Computed values

| Formula | Space group | System | Theory | Remark | Result |
|---|---|---|---|---|---|
| V + Br system (two neutral atoms in free space) | - | lowest state found, E(AB) − E(A) − E(B) | scalar-relativistic PBE0 | not checked against measurements | interaction energy (0.25 Å apart) 8560.8 eV; interaction energy (0.3 Å apart) 5595.3 eV; interaction energy (0.35 Å apart) 3879.6 eV; interaction energy (0.4 Å apart) 2662.6 eV; interaction energy (0.45 Å apart) 1860.8 eV; interaction energy (0.5 Å apart) 1342.4 eV |
| amorphous InGaZnO4 | - | Zn atom (bonded to 4 O; 3.47 Å from the defect) at an O vacancy holding one H (charge -1; as H on metal; the missing O was bonded to 1 In, 1 Ga and 2 Zn; nearest metals Ga at 2.0 Å, In at 2.1 Å, Zn at 2.3 Å, Zn at 2.4 Å and In at 3.6 Å) | HSE06 on r2SCAN geometries | such values missed their lab check; a learned potential made the glass; it may ionize in a larger cell; metals trap two of the electrons, and in HSE06 such forms are almost never as stable as charge +1 | quadrupole coupling C_Q of ⁶⁷Zn -22.8 MHz |
| α-quartz silica | P3₂21, No. 154 | C–C complex (C_Si–C_O), charge +2, C1 symmetry, local vibrational mode: the highest of 4 | r2SCAN | - | share of the mode's kinetic energy (on one of the defect's two C) 0.66; share of the mode's kinetic energy (on an O 1.26 Å from the defect's C, the higher in share of 2 such) 0.17; share of the mode's kinetic energy (on an O 1.26 Å from the defect's C, the lower in share of 2 such) 0.14; angle of the motion from the c axis (for one of the defect's two C) 78 degrees |
| isolated slab with 5 metal-atom layers built from bulk P21/c HfO₂ in the (111) orientation | - | with 1 adsorbed HF per face in a 49 Å² surface unit cell | r2SCAN+rVV10 | not checked against measurements | surface energy (mean of both faces, relative to the crystal and free HF at 0 K) 0.9 J/m2; energy relative to the bulk monoclinic (P21/c) phase and free HF at 0 K 282.9 meV per cation; energy change from the bare film (per HF taken up, negative if favorable) -2.417 eV |
| gas-phase reaction Co(allyl)(CO)3 → Co(allyl)(CO)2 + CO | - | - | ωB97M(2)//PBE0-D3(BJ) | this method missed its lab check | bond dissociation enthalpy at 298 K 156.4 kJ/mol |
| W (tungsten) | Im3̄m, No. 229 | Mo in solid solution | PBEsol on r2SCAN geometries | the same calculation in r2SCAN missed its lab check on differences between solutes | equilibrium activation energy of diffusion by vacancies, from its most stable site 5.14 eV |
| zinc-blende GaP | F-43m | Si on Ga's site next to interstitial H, in its lowest form at each charge | DD-r2SCAN | not checked against measurements | lowest principal value of the elastic dipole (positive if it expands the crystal) (charge 0) -2.7 eV; middle principal value of the elastic dipole (positive if it expands the crystal) (charge 0) 0.0 eV; highest principal value of the elastic dipole (positive if it expands the crystal) (charge 0) 0.0 eV |
| OH* on Ni(111) | - | in-plane cell area 0.85 nm² | rev-vdW-DF2 | not checked against measurements | mean formation energy per adsorbate (1.2 per nm², against H2O(g) and H2(g)) -0.37 eV; mean formation energy per adsorbate (4.7 per nm², against H2O(g) and H2(g)) -0.27 eV; mean formation energy per adsorbate (7.1 per nm², against H2O(g) and H2(g)) -0.22 eV; mean formation energy per adsorbate (9.4 per nm², against H2O(g) and H2(g)) -0.17 eV |
| gas-phase ion-pair formation e⁻ + Sn(vinyl)4 → Sn(vinyl)3⁺ + C2H3⁻ + e⁻ | - | - | ωB97M-V//ωB97X-D3(BJ) | not checked against measurements | thermochemical threshold energy at 0 K 8.75 eV |
| clean Si(001)-2×1 | - | gain peak (mostly the Si-H stretch of SiH3 bonded to Sn) in the infrared difference spectrum (after less before, reacting groups only, field normal to the surface, 20 cm-1 line width) of the step SiH4(g) → SiH3* + H* (at the two atoms of one dimer (bare Si and bare Sn)), 2.4 nm² cell | r2SCAN+rVV10 | not checked against measurements; this method's intensities are noisy on Si and Ge, and weak ones by twofold or more; the product may have lower forms | infrared intensity gained (per cell, as that of one line of the same height) 29 km/mol |
| non-crystalline In–Ga–Zn oxide with [In]:[Ga]:[Zn] = 10:1:1 | - | In atom (with a share of the trapped electrons; neighbours O at 2.16, 2.17, 2.18, 2.23 and 2.33 Å; nearest metal In at 3.15 Å; 2.03 Å from the defect) at an O vacancy (charge 0; the missing O was bonded to 3 In; nearest metals In at 1.9 Å, In at 2.0 Å, In at 2.3 Å, In at 3.5 Å and In at 3.8 Å) | r2SCAN | a learned potential made the glass; it may ionize in a larger cell | gain of s electrons in the atom's sphere (relative to the same atom without the defect) 0.04 |
| loss of one H atom from adsorbed CH₃C(CH)OH to the Cu(111) surface, leaving CH₃C(C)OH* and H* | - | - | optB88-vdW//rev-vdW-DF2 | the same calculation in rev-vdW-DF2 missed its lab check | activation barrier from the adsorbed reactant 1.00 eV |
| GaAs (gallium arsenide) | - | Ga antisite on the As site, charge +1, spin 3/2, about Td symmetry, nucleus: As with 4 Ga at 2.45 Å, 6.95 Å from the atom with the most spin, mean of 12 alike | HSE06 | the ground state is unsure; the isotropic part lacks core polarization; in a test radical the isotropic part was over 25% off the all-electron value | isotropic ⁷⁵As hyperfine coupling a 0.33 MHz; axial ⁷⁵As hyperfine coupling b (A∥ = a + 2b) 0.42 MHz |
| ZrSi2 | Cmcm | r2SCAN structure, axes c < a < b | PBEsol | - | ballistic conductance per area (across the (001) plane) 0.379 ×10¹⁵ S/m²; ballistic conductance per area (across the (100) plane) 0.340 ×10¹⁵ S/m²; ballistic conductance per area (across the (010) plane) 0.221 ×10¹⁵ S/m²; ballistic conductance per area (across the (110) plane) 0.336 ×10¹⁵ S/m²; ballistic conductance per area (across the (101) plane) 0.351 ×10¹⁵ S/m²; ballistic conductance per area (across the (011) plane) 0.374 ×10¹⁵ S/m² |
| ScAl₇N₈ | Cm, No. 8 | W at the Al position, alloy with ordered site occupancy, 2a crystallographic site with 4 adjacent nitrogen atoms, 1.91 Å away on average | r2SCAN with HSE06 band edges | such peaks were too low in GaN | emission peak if radiative (electron capture at charge +2) 2.15 eV |
| bare β-Si₃N₄ (0001) surface | - | O atom (bonded to C, and to Si of the surface) of intact adsorbed CO, adsorbed at an areal density of 0.67/nm² | r2SCAN ΔSCF on r2SCAN+rVV10 geometries | not checked against measurements; the surface is metastable, as it has a lower form | initial-state part of the O 1s shift (relative to O bonded to C in gaseous CO) -0.44 eV |
| RuCp2–O₃–H₂ thermal Ru ALD process on Ru(0001) | - | doses: 10 Pa for 2 s then 100 Pa for 10 s then 100 Pa for 10 s, with 5 s purges | a mean-field microkinetic model on optB88-vdW//rev-vdW-DF2 (worse than guessing on published processes) | this model missed its lab check; the model has no sink for the precursor's carbon, so any that stays limits growth; self-limited growth | net Ru growth per cycle (300 °C) 2.0 atoms/nm²; net Ru growth per cycle (400 °C) 1.8 atoms/nm² |
| 5-cation-layer free-standing (100) slab of C2/m θ-Al₂O₃ | - | Miller indices referred to a 11.8 × 2.9 × 5.6 Å cell, clean surface | r2SCAN on r2SCAN+rVV10 geometries | not checked against measurements | surface energy (mean of both faces) 1.1 J/m2; energy relative to the bulk α (corundum, R-3c) phase 283.3 meV per cation; energy of the crystal that it was cut from relative to the bulk α (corundum, R-3c) phase 54.6 meV per cation; magnitude of the difference between its faces' vacuum levels 2.64 eV |
| an extra H atom in amorphous Ti42Si8N50 | - | mean over cells | r2SCAN on a learned potential's geometries | a learned potential made the glass; too high, as those sites weren't relaxed in DFT | median energy of its other sites above the most stable 1.80 eV |
| MFM capacitor of tetragonal (P4mm) BaTiO₃ (001) with its TiN(001) top and bottom electrodes shorted | - | 17 cation planes thick, ending in BaO, rock-salt TiN strained to fit the film, abrupt single-domain model, planes counted from the interface that the polarization points away from | r2SCAN+rVV10 | not checked against measurements; the electrode is strained by up to 6.1% | out-of-plane polar cation-anion offset in cation plane 1 0.61 Å; out-of-plane polar cation-anion offset in cation plane 2 0.27 Å; out-of-plane polar cation-anion offset in cation plane 3 0.23 Å; out-of-plane polar cation-anion offset in cation plane 4 0.21 Å; out-of-plane polar cation-anion offset in cation plane 5 0.17 Å; out-of-plane polar cation-anion offset in cation plane 6 0.17 Å |
| Ti at the Σ9 (221)[1-10] symmetric tilt grain boundary in fcc Rh | - | substituting for Rh, 1.15 solute atoms per nm² | r2SCAN + Landauer transport | this method missed its lab check on pure metals' clean boundaries; may not be converged | specific resistance added to the clean boundary's 0.052 fΩ m²; specific resistance 0.456 fΩ m²; mean electron reflection probability 50.8 %; Landauer conductance per area 1.112 ×10¹⁵ S/m² |
| NH₃* + F* → NH₂* + HF* on Mo(110) predosed to 10.7 F per nm² | - | in-plane cell area 1.12 nm² | harmonic transition-state theory on RPBE//rev-vdW-DF2 | the layer rearranges into a higher form than its reference, and a lower one may exist; the layer has a lower arrangement that the search missed | log10 of the forward rate constant in s⁻¹ (200 °C, per site at unit coverages) 0.4; log10 of the forward rate constant in s⁻¹ (300 °C, per site at unit coverages) 2.5; log10 of the forward rate constant in s⁻¹ (400 °C, per site at unit coverages) 4.0 |
| magnesium-doped wurtzite ZnO (66.7% of cation sites) | - | +2% biaxially strained (0001) film, disorder represented by a single Mg₃₂Zn₁₆O₄₈ SQS, concerted polarization flip through the flat-layered hexagonal structure | r2SCAN+rVV10 | - | spontaneous polarization (half the charge switched along c) 66.3 μC/cm²; mean travel of the anions relative to the cations 0.952 Å; effective charge of an anion over its travel -2.05 e |
| non-crystalline In–Ga–Zn oxide with [In]:[Ga]:[Zn] = 1:4:1 | - | O atom (neighbours Ga at 1.82 Å (which has 4 O), Ga at 1.89 Å (4 O), In at 2.31 Å (4 O); 2.71 Å from the defect) at an O vacancy (charge +1; the missing O was bonded to 1 In and 2 Ga; nearest metals In at 1.2 Å, Ga at 2.6 Å, Ga at 3.1 Å, Ga at 3.3 Å and Zn at 3.4 Å) | HSE06 on r2SCAN geometries | not checked against measurements; a learned potential made the glass; this form is never the stable one in HSE06 | isotropic ¹⁷O hyperfine coupling -98.0 MHz; principal ¹⁷O hyperfine value (smallest in size) -86.0 MHz; principal ¹⁷O hyperfine value (middle in size) -86.0 MHz; principal ¹⁷O hyperfine value (largest in size) -120 MHz |